Calculated properties

| Crystal | Case | Method | Result |
|---|---|---|---|
| third transition state in the aqueous cleavage of the Ge-N bond of GeF3-NH2 (a cluster model of the oxidised surface of a nitride of Ge) by HF | 3 further explicit waters, etchant at 1 mol/L, associative path; at this point: Ge-O forms | B3LYP-D4/C-PCM | Ge-N distance (bond to the leaving group) 1.939 Å; magnitude of the imaginary frequency 79 cm-1; Ge-O distance (forming bond) 3.233 Å; angle between the forming bond and the bond to the leaving group 69 degrees |
| first intermediate in the aqueous cleavage of the Ge-N bond of GeF3-NH2 (a cluster model of the oxidised surface of a nitride of Ge) by HF2⁻ | 3 further explicit waters, etchant at 1 mol/L, associative path; at this point: adduct | B3LYP-D4/C-PCM | Ge-N distance (bond to the leaving group) 1.827 Å; Ge-O distance (new bond) 1.868 Å; angle between the new bond and the bond to the leaving group 118 degrees |